Simulation summary

Cd1 Mg2 O4 Zn1 in #6 ((001) biaxial strain, ε = +0.8%) was studied in PBE, where its longest distance from Zn to its first shell of neighbours equals 2.049 Å and its strain normal to the (001) plane equals -0.819 %.
Mg5 S6 Zn1 in #12 (+2% [100] uniaxial strain) was studied in WC, where its volume equals 17.7 Å³/atom.
Within LDA, Hf1 Nb1 O8 V1 Zr1 in #82 (pressurized to 6 GPa) is found to have a magnetic moment of 0.17 μB/atom.
Within LDA, tritantalum pentanitride (Ta3N5) in #44 ((001) biaxial strain, ε = -3%) is found to have a hole mass (harmonic mean over directions) of 0.429 m_e, an energy relative to the unstrained cell of 38.72 meV/atom and a mean in-plane stress, positive in tension of -19.08 GPa.